NaLiAs2S4 [P1] / a model fitted to full electron-phonon transport (PBEsol, on bands fitted to HSE06's, with spin-orbit coupling) / optimal orientation-averaged p-type S²σ from a model fitted to full e-ph matrix elements: 7.0 μW/(cm K²)
Ba2Bi2O5 (barium bismuth oxide) [#14] / r²SCAN+rVV10 / net spin moment: 0.0 μB/atom
Mg30MnNbO32 (magnesium manganese niobium oxide) [#123] / r²SCAN+U / ρ: 3.80 g/cc / formation energy ΔEcp relative to the most competing phases: 56 meV per atom
Y3MgRh4 intermetallic [#166] / DFT-r2SCAN / net spin moment: 0.0 μB/atom
Ga4SiSb2Te [I-42m] / r²SCAN+rVV10 / net spin moment: 0.0 μB/atom
MnFe14Al intermetallic [#65] / DFT-r2SCAN / site magnetic moment (max.): 3.13 μB / magnetisation μ0M: 2.40 T / magnitude of the spin polarization at the Fermi level: 53 % / energy of the lowest non-ferromagnetic order relative to the ferromagnetic state: 12 meV per magnetic atom
double perovskite Ba2NaO6Re / DFT-r2SCAN / incompressibility: 94 GPa
Ta5Ga2As (tantalum gallium arsenide) [#140], start: r²SCAN / G0W0 from r²SCAN / G0W0 electron lifetime at 2 eV: 15.9 fs / G₀W₀ IMFP for 2 eV electrons: 4.8 nm / G0W0 hole lifetime at 2 eV: 15.7 fs / inelastic scattering length of holes at 2 eV in the G0W0 approximation: 2.6 nm / G₀W₀ IMFP for 5 eV electrons: 0.6 nm
Tb3Pt4Ga7 intermetallic [#12] / DFT-r2SCAN / volume: 18 Å³ per atom
Pa2Co6B (protactinium cobalt boride) [#225] / r²SCAN, from the optical spectrum / ωp,intra: 2.99 eV
S [#148], (10-10) surface plane / r²SCAN+rVV10 / E_surf: 0.2 J m-2
K5ThF9 (potassium thorium fluoride) [#36], (111) surface plane / r²SCAN+rVV10 / E_surf: 0.4 J m-2
CdGeAsP [I212121] / DFT-r2SCAN / volume: 24 Å³ per atom
Bi2Ge2Hg [#139] / r²SCAN+rVV10 / formation enthalpy: 0.3 eV/atom
Sc3VO6 (scandium vanadium oxide) [#148] / DFT-HSE06 / calculated Eg^dir: 2.94 eV
ErZn2 intermetallic [#74], (031) surface plane / DFT-r2SCAN / E_surf: 1.4 J m-2
Mn2InCr3Se8 [R-3m] / DFT-HSE06 / formation enthalpy: -0.9 eV/atom
TmIr2P2 [P4/nmm] / DFT-r2SCAN / shear elastic modulus: 62 GPa / Young's modulus: 168 GPa
ZrSi2-type Ge2Hf / DFT-r2SCAN / second-largest principal plasma energy ħω_p as a fraction of the largest: 0.98 / flat-surface absorptance averaged over the solar spectrum: 42 % / light transmittance τv of a layer of thickness 10 nm under daylight illumination: 18 % / −Re(ε)/Im(ε) at a wavelength of 633 nm: 0.00 / R(633 nm): 57 % / polarization-dependent reflectance difference (633 nm): 7 points
Li2MgCl4 (lithium magnesium chloride) [#74], (001) surface plane / DFT-r2SCAN / E_surf: 0.3 J m-2
BaCaCoN2 (barium calcium cobalt nitride) [#12], temperature: 300, mass of: Ba, mass: 87.6 / Boltzmann equation in r²SCAN, with Ba's mass set to 87.6 (remark: without scattering by spins) / κl,b (300 K, BTE, r2SCAN, mass substitution on one element): 5.51 W m-1 K-1 / κph ∥ c (300 K, phonon BTE, DFT-r2SCAN, modified mass for one element): 4.96 W m-1 K-1
Sb3ScTe6 [#166] / AMSET without the carriers' screening of phonons (r²SCAN's bands fitted to HSE06's, with spin-orbit coupling) / μn at 900 K from AMSET: 14 cm²/(V s) / peak n-type thermoelectric power factor S²σ at 900 K from AMSET: 19.7 μW/(cm K²) / S (AMSET, ne = 10¹⁹ cm⁻³, T = 900 K): -460 μV K⁻¹ / maximum figure of merit zT under electron doping at 900 K using an assumed lattice thermal conductivity: 1.09 / AMSET-calculated n-type mobility at 900 K along the axis with the second-highest mobility: 21 cm²/(V s) / 1/τ_POP (electrons, pure crystal, 900 K): 174.0 per ps
La7Ni3 intermetallic [#186], gap: HSE06, wavelength: 365, period: 100, width: 30, height: 150 / PBEsol, with independent particles / refractive index n of the film at 365 nm: 1.89 / Im(ñ) of the film at 365 nm: 3.07
wurtzite CdO [#186] / DFT-r2SCAN / phonon thermal conductivity κph in the direction where it is highest, from the Boltzmann equation with r2SCAN at 300 K: 17.42 W m-1 K-1
CuAu-ordered Ga2SbAs [P-4m2] / HSE06, on the structure from r²SCAN+rVV10 / optical dielectric constant ε∞ calculated with HSE06: 12.66
SSe2Zr2 [#12] / r²SCAN, from the optical spectrum / ωp,intra: 3.83 eV
AgGe2Te3 [C2/m] / r²SCAN+rVV10 / ρ: 6.22 g/cc / formation energy ΔEcp relative to the most competing phases: 58 meV per atom / cohesive energy: 3.14 eV/atom / electronic density of states at the Fermi level N(EF): 0.08 per eV per atom
Ca2BiMnO6 (calcium bismuth manganese oxide) [#36] / DFT-r2SCAN / site magnetic moment (max.): 1.47 μB / magnetisation μ0M: 0.16 T / energy of the lowest non-ferromagnetic order relative to the ferromagnetic state: 1 meV per magnetic atom
RbK2Ag3As2 (rubidium potassium silver arsenide) [#166] / strained cells' stresses (r²SCAN+rVV10) / longitudinal modulus used as AMSET input: 48 GPa
HoPtIn intermetallic [#189] / DFT-r2SCAN (remark: 4f moments left out) / net spin moment: 0.0 μB/atom
As4Se8Si [#5] / r²SCAN+rVV10 / incompressibility: 9 GPa
Al2SeTe2 [#44] / AMSET without the carriers' screening of phonons (r²SCAN's bands fitted to HSE06's, with spin-orbit coupling) / μn at 600 K from AMSET: 30 cm²/(V s) / peak n-type thermoelectric power factor S²σ at 600 K from AMSET: 30.1 μW/(cm K²) / S (AMSET, ne = 10¹⁹ cm⁻³, T = 600 K): -413 μV K⁻¹ / maximum figure of merit zT under electron doping at 600 K using an assumed lattice thermal conductivity: 0.73 / AMSET-calculated n-type mobility at 600 K along the axis with the second-highest mobility: 36 cm²/(V s) / 1/τ_POP (electrons, pure crystal, 600 K): 106.5 per ps